Q: What does PBEsol on r2SCAN geometries give for Cu in solid solution in Al3Ru2 (I4/mmm) (rich limits set by the pure elements or spontaneous vacancies, ignoring other compounds) (remark: the same calculation in r2SCAN missed its lab check; this route is in doubt)?
A: The activation energy for Ru-vacancy-mediated diffusion at equilibrium under Ru-rich conditions, referenced to the most stable site is 5.92 eV, the equilibrium Ea for Al-vacancy-assisted diffusion from the ground-state site, Ru-rich is 2.85 eV, the equilibrium Ea for Ru-vacancy-assisted diffusion from the ground-state site, Al-rich is 3.72 eV and the activation energy for Al-vacancy-mediated diffusion at equilibrium under Al-rich conditions, referenced to the most stable site is 6.24 eV.

Q: What does optB86b-vdW on r2SCAN geometries give for dissolved Be in RuSi (Pm-3m) (rich limits set by the pure elements or spontaneous vacancies, ignoring other compounds) (remark: the same calculation in r2SCAN missed its lab check; this route is in doubt)?
A: The activation energy for Ru-vacancy-mediated diffusion at equilibrium under Ru-rich conditions, referenced to the most stable site is 7.40 eV and the equilibrium Ea for Ru-vacancy-assisted diffusion from the ground-state site, Si-rich is 5.60 eV.

Task: estimate the RPBE on r2SCAN geometries result for dissolved Ir in RuTi (Pm-3m) (rich limits set by the pure elements or spontaneous vacancies, ignoring other compounds) (remark: the same calculation in r2SCAN missed its lab check; this route is in doubt).
Answer: activation energy for Ru-vacancy-mediated diffusion at equilibrium under Ru-rich conditions, referenced to the most stable site 6.72 eV, equilibrium Ea for Ti-vacancy-assisted diffusion from the ground-state site, Ru-rich 5.45 eV, equilibrium Ea for Ru-vacancy-assisted diffusion from the ground-state site, Ti-rich 5.24 eV and activation energy for Ti-vacancy-mediated diffusion at equilibrium under Ti-rich conditions, referenced to the most stable site 9.89 eV